Q: What does a collision-limit estimate on ωB97M(2)//PBE0-D3(BJ) with Lindemann falloff give for the gas-phase reaction Al(hfac)(CH3)2 → Al(hfac)(CH3) + CH3 (hfac: hexafluoroacetylacetonate) (remark: not checked against measurements)?
A: The log10(k_max / s⁻¹) at 300 °C in 100 Pa N2, with k_max an upper bound on the rate constant is -5.8.

Task: estimate the r2SCAN result for an O atom (bonded to 3 In at 2.07 to 2.16 Å) in amorphous multicomponent oxide with In, Ga and Zn cations in a mole ratio of 4:2:3 (quenched structure 6, no defects) (remark: such values missed their lab check; a learned potential made the glass).
Answer: nuclear quadrupole coupling constant C_Q of ¹⁷O 4.99 MHz and asymmetry parameter of the nuclear quadrupole interaction 0.71

Task: estimate the r2SCAN result for B at the Σ3 (111)[1-10] symmetric tilt grain boundary in bcc W (interstitial, 2.87 solute atoms per nm²).
Answer: min. B-W interatomic distance, d_min 2.20 Å, net atomic charge of the B solute from Bader analysis -1.08 e and dilation normal to the GB plane relative to the clean GB 0.07 Å

Task: estimate the LAK on r²SCAN geometries result for an O atom (bonded to 2 In and 1 Zn; 1.74 Å from the defect) at interstitial H (charge +1; as a hydroxyl; nearest metals Zn at 2.4 Å, Zn at 2.5 Å, In at 2.6 Å, Ga at 2.9 Å and In at 3.0 Å) in a-InGaZnO4 (cooling rate 3 K/ps) (remark: such values missed their lab check; a learned potential made the glass; includes a lasting rearrangement of the glass).
Answer: nuclear quadrupole coupling constant C_Q of ¹⁷O 4.23 MHz

Q: What does RPBE give for interstitial N at the NiAl(110)/Ta-terminated WC-type TaN(0001) interface (one solute atom per 1.51 nm², with TaN strained 1.5% and -0.6% to fit a 13:20 surface-cell match at 16.1° rotation) (remark: the same calculation in r2SCAN missed its lab check; an idealized interface, with no sites tried inside the TaN; the conductor would break within itself first)?
A: The free-surface minus interface segregation energy per solute atom (Rice-Wang, negative = embrittling), with the solute on the TaN fracture surface is -1.56 eV.

Task: estimate the transition-state theory with Eckart tunneling on ωB97M-V//ωB97X-D3(BJ) result for the gas-phase reaction HCl + SiF(OSiH3)3 → HF + SiCl(OSiH3)3 (second reactant: a molecular model of a fluoride; surface modeled: silica) (remark: not checked against measurements).
Answer: base-10 logarithm of the high-pressure-limit probability of reaction per collision at 100 °C -27.0, base-10 logarithm of the high-pressure-limit probability of reaction per collision at 200 °C -22.2, base-10 logarithm of the high-pressure-limit probability of reaction per collision at 300 °C -19.1 and base-10 logarithm of the high-pressure-limit probability of reaction per collision at 400 °C -16.8

Q: What does transition-state theory on r²SCAN+rVV10 give for TiCl4 adsorbed on a full inhibitor layer of butanethiol (bound by BuSH → C4H9S* + ½ H2; 5.6 per nm²), less one molecule per cell, on bare TiN(100) slab (1.78 nm² slab cell, gas phase at 10 Pa) (remark: not checked against measurements; its electronic state is in doubt; the reference layer relaxed to a lower form; with estimated vibrations)?
A: The log10 θ_mol,eq (fractional, non-reactive) at 250 °C is -8.6.

Task: estimate the PBEsol on HSE06 geometries result for a boron–nitrogen divacancy in c-boron nitride (charge +2, spin 1, about C3v symmetry, nucleus: N with 4 B at 1.56 to 1.58 Å, 2.47 Å from the atom with the most spin, mean of 3 alike).
Answer: isotropic hyperfine parameter A_iso of ¹⁴N 2.46 MHz, b(¹⁴N) in A∥ = a + 2b 1.16 MHz, ¹⁴N nuclear quadrupole coupling constant 0.20 MHz and N↑ − N↓ in the atom's Voronoi cell 0.037 electrons